1. interstitial H at the metastable form of the Σ5 (310)[001] symmetric tilt grain boundary in θ-CuAl2, 0.91 nm² per solute atom: DFT (PBEsol) (remark: not checked against measurements; a lower structure may exist) ground-state-site segregation energy from an interstitial site in bulk CuAl₂ (negative if energetically favourable) -0.20 eV
2. interstitial F at the coincidence interface of Al-terminated θ-CuAl2(001) with O-terminated α-quartz SiO2(0001), one solute atom per 1.08 nm², matched at 3:5 surface cells, rotated by 15°, SiO2 strained by 3.5% and -0.4%: RPBE (remark: not checked against measurements; an idealized interface, with no sites tried inside the SiO2; the partner has distorted) ground-state-site segregation energy from an interstitial site in bulk CuAl₂ (negative if energetically favourable) -1.80 eV
3. interstitial C at the metastable form of the coincidence interface of Al-terminated θ-CuAl2(001) with Ta-terminated WC-type TaN(0001), one solute atom per 1.08 nm², matched at 3:15 surface cells, rotated by 15°, TaN strained by 0.1% and -3.7%: DFT (PBEsol) (remark: not checked against measurements; an idealized interface, with no sites tried inside the TaN; the clean interface may be only metastable) ground-state-site segregation energy from an interstitial site in bulk CuAl₂ (negative if energetically favourable) -0.38 eV
4. interstitial H at the coincidence interface of Al-terminated θ-CuAl2(001) with Ti(0001), areal solute density 1/1.08 nm⁻², commensurate 3:15 surface cells, θ = 15°, ε(Ti) = 0.1%, -3.6%: r2SCAN meta-GGA (remark: not checked against measurements; an idealized interface, with no sites tried inside the Ti; the partner has distorted; the host has moments that may be an artifact; the interface was relaxed in a higher electronic state) ground-state-site segregation energy from an interstitial site in bulk CuAl₂ (negative if energetically favourable) -1.17 eV